crystal & symmetry & system & measured & theory & result \\
\hline
aluminum(III) oxide & Pm & - & Al2O3 (phase not stated): band gap = 8.8 eV (approximate) & HSE06 & calculated largest eigenvalue gap in the neighborhood of the Fermi level 6.273 eV; calculated HOMO-LUMO energy gap ΔE$_{HL}$ 6.273 eV \\
LiH$_2$AsOF$_6$ & Imma & - & - & HSE06 & calculated largest eigenvalue gap in the neighborhood of the Fermi level 7.277 eV; calculated HOMO-LUMO energy gap ΔE$_{HL}$ 7.277 eV \\
CuSe$_2$Br & P2$_1$/c & - & - & HSE06+D3(BJ) & calculated largest eigenvalue gap in the neighborhood of the Fermi level 1.939 eV; calculated HOMO-LUMO energy gap ΔE$_{HL}$ 1.939 eV \\
InAlPAs & P$\bar{4}$m2 & phosphorus-site carbon, on 1 of 8 sublattice sites & - & HSE06 & calculated largest eigenvalue gap in the neighborhood of the Fermi level 1.701 eV; calculated HOMO-LUMO energy gap ΔE$_{HL}$ 0.000 eV \\
CdTiTeO$_6$ & P312 & - & - & HSE06 & calculated largest eigenvalue gap in the neighborhood of the Fermi level 3.710 eV; calculated HOMO-LUMO energy gap ΔE$_{HL}$ 3.710 eV \\
HPbSeBr & C2/m & neutral selenium-on-lead antisite, 24-atom supercell & - & DD-r2SCANH & calculated largest eigenvalue gap in the neighborhood of the Fermi level 2.769 eV; calculated HOMO-LUMO energy gap ΔE$_{HL}$ 2.769 eV \\
W4MoS6Te4 & - & P substituting for S (site 2 of 6) in a sheet, 1 in 18 & - & HISS & calculated largest eigenvalue gap in the neighborhood of the Fermi level 1.240 eV; calculated HOMO-LUMO energy gap ΔE$_{HL}$ 0.590 eV; M$_{tot}$ per cell 1 μ_B; maximum local spin moment 0.180 μ_B \\
NaAg$_2$BiBr$_6$ & R3 & sodium-site calcium, on 1 of 4 sublattice sites & - & DD-r2SCANH & calculated largest eigenvalue gap in the neighborhood of the Fermi level 2.879 eV; calculated HOMO-LUMO energy gap ΔE$_{HL}$ 0.598 eV; M$_{tot}$ per cell 1 μ_B; maximum local spin moment 0.152 μ_B \\